DFT results

Formula & Symmetry & System & Method & Remark & Result \\
\hline
CCCC adsorbed on Al-terminated Al3Ta(110) & - & - & rev-vdW-DF2 & this method missed its lab check & reaction energy of formation from gaseous CH$_{4}$ and gaseous H$_{2}$ 7.48 eV \\
dissociative electron ionisation of an isolated WO$_{2}$H molecule giving neutral WO$_{2}$, H⁺ and 2 outgoing electrons & - & - & PBE0-D3(BJ)//ωB97X-D3(BJ) & not checked against measurements & thermochemical threshold E$_{th}$(0 K) 16.91 eV \\
ruthenium aluminide (RuAl) & Pm$\bar{3}$m, No. 221 & W dopant on a Ru site & PBEsol on r2SCAN geometries & not checked against measurements & E$_{sol}$(W), μ_W = E$_{bulk}$(W), μ_Ru = E$_{bulk}$(Ru) 1.45 eV \\
Si$_{0.5}$Ge$_{0.5}$(100)(2×1)-H with all dimer atoms singly H-terminated & - & reaction Si-H* + SiMe3(NMe2) → Si-SiMe3* + HNMe2 (ligand exchange on a hydrogen-ended surface), 1.22 nm² slab cell & r2SCAN+rVV10 & one random arrangement of the alloy & R(H-N) in the transition-state geometry, new bond 1.02 Å; transition-state interatomic distance of the Si–Si bond made in the reaction 2.58 Å; TS bond length of the Si–H bond that is cleaved 2.60 Å; TS bond length of the Si–N bond that is cleaved 2.30 Å; lower bound on the imaginary frequency of the transition state 69 1/cm \\
bare Cu(111) & - & C atom (bonded to 3 H and C) of intact adsorbed EtSH, coverage 1.14 per nm² & r2SCAN ΔSCF on r2SCAN+rVV10 geometries & not checked against measurements; the hole is probably overscreened in this small cell & core-level C 1s binding-energy shift (relative to C bonded to 3 H and C in gaseous EtSH, after adding the adsorbate-free surface's work function) -0.92 eV; final-state (screening) part of the C 1s shift (relative to C bonded to 3 H and C in gaseous EtSH, after adding the adsorbate-free surface's work function) -2.05 eV \\
Ta(110) (clean surface) & - & ordered monolayer of the phosphonic acid C10H6F17O3P (R-PO(OH)2 → RPO3H* + ½ H2, R = 1H,1H,2H,2H-perfluorodecyl), coverage 2.61 molecules nm⁻², 1 per surface cell & rev-vdW-DF2 & this kind of calculation missed its lab check & monolayer thickness d between the uppermost atoms of the uncoated substrate and of the molecules, neglecting H 12.5 Å \\
α-quartz silica & - & C interstitial, charge +1, spin 1/2, about C1 symmetry, nucleus: O with 2 Si at 1.58 to 1.64 Å, 3.87 Å from the atom with the most spin & DD-PBE0 on HSE06 geometries & a lower, rearranged state exists & isotropic ¹⁷O HFCC -12.1 MHz; uniaxial hyperfine constant b of the oxygen-17 nucleus (A∥ = a + 2b) -4.25 MHz; ¹⁷O quadrupole coupling constant -5.21 MHz; spin-up minus spin-down electron count in the atom's Voronoi cell 0.022 electrons \\
the gas-phase dissociative electron attachment e⁻ + CH2FCH2F → CH2FCH2⁻ (as loosely held pieces) + F & - & parent molecule: 1,2-difluoroethane & r2SCAN-D4//ωB97X-D3(BJ) & not checked against measurements & thermochemical threshold E$_{th}$(0 K) 3.04 eV \\
alpha-alumina & R$\bar{3}$c, No. 167 & Se dopant on an O site, charge 0, atom: O with 4 Al at 1.77 to 2.06 Å, 3.9 Å from the defect & PBEsol ΔSCF on r2SCAN geometries & such values missed their lab check & O 1s core-electron binding energy shift (ΔCEBE) relative to the pristine lattice 0.38 eV \\
amorphous ternary oxide containing indium and gallium in a mole ratio of 1 to 2 & - & In atom (bonded to 6 O at 2.11 to 2.38 Å), pristine, quenched model 2 & r2SCAN with semicore states & such values missed their lab check, which had only other elements; a learned potential made the glass; the sign means little, as η is near 1 & ¹¹⁵In nuclear quadrupole coupling constant (C_Q) 177 MHz \\
single O$_{2}$ molecule in an interstitial position in amorphous In$_{2}$O$_{3}$ & - & averaged over sites bordering voids & DD-PBE0 & a learned potential made the glass; not checked against measurements, and a related check on crystals missed & effective electron–electron correlation energy U 0.22 eV \\
(001) facet of SnF$_{4}$ & - & ligand transfer F* + SiCl2(CH3)2 → Cl* + SiFCl(CH3)2, which hands Cl to a top Sn atom (originally bonded to 6 F), lateral cell area of 1.65 nm² & ωB97M-V//r2SCAN+rVV10 & r2SCAN+rVV10 missed its lab check on barriers; a higher saddle may lie on the way & reaction barrier with respect to the adsorbed reactant 0.69 eV; TS energy relative to separated reactants 0.35 eV; E$_{TS}$ − E$_{products}$(ads) 1.64 eV; overall activation energy with desorption included, taken as the largest climb from any state to a later one 0.69 eV \\
silicon dangling bond with two N neighbors and one O neighbor, near the interface between Si(001) and Si$_{2}$N$_{2}$O & - & 3.4 Å into the amorphous Si2N2O from interface 2, total charge 0, reaction: Si• + H2 → Si-H + H & r2SCAN + harmonic transition-state theory & one path at one site in one model; the released atom ends up bonded, not free; only H's modes are counted; no tunnelling; not checked against measurements & forward H/D kinetic isotope effect at 125 °C 4.1; forward H/D kinetic isotope effect at 400 °C 2.7 \\
Ir self-adatom on Ir(111) with 25 at.% Zr in the outermost layer & - & - & PBEsol & the same calculation in r2SCAN+rVV10 missed its lab check on metal adatoms; functionals disagree on its spin; the added element's arrangement is assumed & adsorption energy referenced to the isolated gas-phase atom (negative if bound) -6.600 eV \\
Pca2_1 HfO$_{2}$ (101) slab in vacuum (8 cation layers) & - & c as polar axis, peroxo groups on both surfaces from 3 additional O per 36 Å² on each & one-shot HSE06 on r2SCAN+rVV10 orbitals and geometries & not checked against measurements; it may have no barrier to the lower form; only metastable; the k-mesh can miss a band edge & ionization energy (IE) of the surface toward which the polarization points 5.37 eV; IE of the P⁻ face 8.25 eV; electron affinity of the positive polar surface 2.85 eV; EA of the negatively polarized surface 5.72 eV; calculated band gap (counting any surface states) 2.5 eV \\
a Si dangling bond (backed by three O) near the interface of SiO2 on Si(001) (model 2) & - & 2.6 Å into the amorphous SiO2 from interface 1, total charge 0, reaction: Si-H + H2O → Si-OH + H2 & r2SCAN + transition-state theory with a kT/h prefactor & one path at one site in one model; not checked against measurements & log10 of the zero-point-energy-corrected forward reaction frequency in Hz (s⁻¹) at 125 °C -8.1; log10 of the zero-point-energy-corrected forward reaction frequency in Hz (s⁻¹) at 400 °C 0.7 \\